formula	space group	functional	result
AlGa<sub>2</sub>N<sub>3</sub>	Imm2, no. 44	Boltzmann equation in r2SCAN	fractional contribution of intermode tunnelling to κ<sub>ph</sub> at T = 300 K from the phonon Boltzmann equation in r2SCAN 0.00 %; lattice thermal conductivity anisotropy ratio κ<sub>max</sub>/κ<sub>min</sub> at 300 K (BTE, r2SCAN) 1.31; smallest principal value of the lattice thermal conductivity tensor at 300 K from the Boltzmann transport equation with r²SCAN 113.78 W/(m K); r2SCAN BTE mode-averaged phonon linewidth normalized by frequency at 300 K 0.30 %; r2SCAN direction-averaged lattice thermal conductivity κ<sub>L</sub> at 300 K 126.73 W/(m K)
GePbTe<sub>2</sub>	Pm, no. 6	Boltzmann equation in r2SCAN+rVV10	fractional contribution of intermode tunnelling to κ<sub>ph</sub> at T = 300 K from the phonon Boltzmann equation in r2SCAN 4.36 %; lattice thermal conductivity anisotropy ratio κ<sub>max</sub>/κ<sub>min</sub> at 300 K (BTE, r2SCAN) 1.68; smallest principal value of the lattice thermal conductivity tensor at 300 K from the Boltzmann transport equation with r²SCAN 1.34 W/(m K); r2SCAN BTE mode-averaged phonon linewidth normalized by frequency at 300 K 3.07 %; isotropically averaged lattice contribution to the thermal conductivity at 300 K (vdW-corrected r2SCAN) 1.75 W/(m K)
O<sub>4</sub>SiZn<sub>2</sub>-III	-	Boltzmann equation in r2SCAN	fractional contribution of intermode tunnelling to κ<sub>ph</sub> at T = 300 K from the phonon Boltzmann equation in r2SCAN 1.92 %; lattice thermal conductivity anisotropy ratio κ<sub>max</sub>/κ<sub>min</sub> at 300 K (BTE, r2SCAN) 1.42; κ<sub>lat</sub> along the lowest-conductivity axis (T = 300 K, r²SCAN) 8.97 W/(m K); r2SCAN BTE mode-averaged phonon linewidth normalized by frequency at 300 K 1.25 %; directionally averaged lattice thermal conductivity κ<sub>L</sub> at 300 K from the r2SCAN phonon BTE 11.47 W/(m K)
IPZn<sub>2</sub>	I-42d, no. 122	Boltzmann equation in r2SCAN	fractional contribution of intermode tunnelling to κ<sub>ph</sub> at T = 300 K from the phonon Boltzmann equation in r2SCAN 17.77 %; lattice thermal conductivity anisotropy ratio κ<sub>max</sub>/κ<sub>min</sub> at 300 K (BTE, r2SCAN) 1.08; smallest principal value of the lattice thermal conductivity tensor at 300 K from the Boltzmann transport equation with r²SCAN 1.03 W/(m K); r2SCAN BTE mode-averaged phonon linewidth normalized by frequency at 300 K 4.28 %; r2SCAN direction-averaged lattice thermal conductivity κ<sub>L</sub> at 300 K 1.1 W/(m K)
LN-type O<sub>3</sub>TiZn	-	Boltzmann equation in r2SCAN	fractional contribution of intermode tunnelling to κ<sub>ph</sub> at T = 300 K from the phonon Boltzmann equation in r2SCAN 11.00 %; lattice thermal conductivity anisotropy ratio κ<sub>max</sub>/κ<sub>min</sub> at 300 K (BTE, r2SCAN) 1.10; smallest principal value of the lattice thermal conductivity tensor at 300 K from the Boltzmann transport equation with r²SCAN 5.14 W/(m K); r2SCAN BTE mode-averaged phonon linewidth normalized by frequency at 300 K 3.40 %; r2SCAN direction-averaged lattice thermal conductivity κ<sub>L</sub> at 300 K 5.32 W/(m K)
ordered CdTe<sub>0.5</sub>Se<sub>0.5</sub>	R3m, no. 160	Boltzmann equation in r2SCAN	fractional contribution of intermode tunnelling to κ<sub>ph</sub> at T = 300 K from the phonon Boltzmann equation in r2SCAN 1.61 %; lattice thermal conductivity anisotropy ratio κ<sub>max</sub>/κ<sub>min</sub> at 300 K (BTE, r2SCAN) 1.02; smallest principal value of the lattice thermal conductivity tensor at 300 K from the Boltzmann transport equation with r²SCAN 4.25 W/(m K); r2SCAN BTE mode-averaged phonon linewidth normalized by frequency at 300 K 3.02 %; directionally averaged lattice thermal conductivity κ<sub>L</sub> at 300 K from the r2SCAN phonon BTE 4.31 W/(m K)
CaAl2O4	P21/m	Boltzmann equation in r2SCAN	fractional contribution of intermode tunnelling to κ<sub>ph</sub> at T = 300 K from the phonon Boltzmann equation in r2SCAN 3.25 %; κ<sub>ph</sub> anisotropy (most conductive over least conductive direction) at T = 300 K in r2SCAN 1.78; κ<sub>lat</sub> along the lowest-conductivity axis (T = 300 K, r²SCAN) 12.15 W/(m K); average frequency-normalised phonon broadening at 300 K at the r2SCAN level 1.1 %; directionally averaged lattice thermal conductivity κ<sub>L</sub> at 300 K from the r2SCAN phonon BTE 16.68 W/(m K)
CaO<sub>3</sub>Te	P2<sub>1</sub>, no. 4	Boltzmann equation in r2SCAN	fractional contribution of intermode tunnelling to κ<sub>ph</sub> at T = 300 K from the phonon Boltzmann equation in r2SCAN 39.10 %; lattice thermal conductivity anisotropy ratio κ<sub>max</sub>/κ<sub>min</sub> at 300 K (BTE, r2SCAN) 1.96; κ<sub>lat</sub> along the lowest-conductivity axis (T = 300 K, r²SCAN) 0.646 W/(m K); r2SCAN BTE mode-averaged phonon linewidth normalized by frequency at 300 K 6.29 %; directionally averaged lattice thermal conductivity κ<sub>L</sub> at 300 K from the r2SCAN phonon BTE 1.03 W/(m K)